Calculated properties

When a surface Ir atom (bonded to 9 Ir, and to N of the adsorbate; 0.2 Å above the adsorbate-free surface's top heavy atom; one of 2 alike) beside intact adsorbed Ta(NMe2)5 on clean Ir(111) (θ = 0.98 nm⁻²) is calculated with RPBE ΔSCF on r2SCAN+rVV10 geometries (remark: its lab check passed, but had no case like this; partly dissociated, with a bond stretched by over 18%), the binding energy of the Ir 4f7/2 photoemission line (zero at the Fermi level, calibrated using one measured line) is 60.61 eV and the Ir 4f7/2 relative binding energy (substrate line set to zero) is -0.20 eV.